* orthorhombic Pd2SiGe [Pmc21], (010)-oriented surface, film thickness 12.3 Å: DFT (r2SCAN) surface energy σ 1.6 J m⁻²
* tetragonal GdNaO2 [I41/amd], (001)-oriented surface, film thickness 8.0 Å: DFT (PBE) surface energy σ 0.6 J m⁻²
* rutile-type ZrO2 [P42/mnm], (001) surface, 6.5 Å film: DFT (r2SCAN) (remark: doubtful: it includes the strain energy of another functional's geometry) surface energy σ 1.6 J m⁻²; vs observed: ZrO2 (monoclinic, P21/c): mean surface energy = 3.4 J/m² (surface enthalpy, anhydrous surface, averaged over facets, calorimetry on nanoparticles)
* Al2PSb [P3m1], (11-20) surface, 8.2 Å film: MACE-MPA-0 (machine-learned potential) surface energy σ 0.4 J m⁻²